crystal; system; functional; remark; electric quadrupole coupling constant C_Q of the O-17 nucleus [MHz]
amorphous InGaZnO4 of low density (5.24 g/cm³); "O atom (bonded to 2 In, 1 Ga and 1 Zn; to 2 In and 2 Zn without the defect; 2.02 Å from the defect) at an O vacancy holding one H (charge +1; as H on metal; the missing O was bonded to 2 In and 1 Ga; nearest metals In at 2.0 Å, Ga at 2.0 Å, In at 2.1 Å, Ga at 3.0 Å and In at 3.5 Å)"; LAK on r2SCAN geometries; "such values missed their lab check; a learned potential made the glass"; 2.51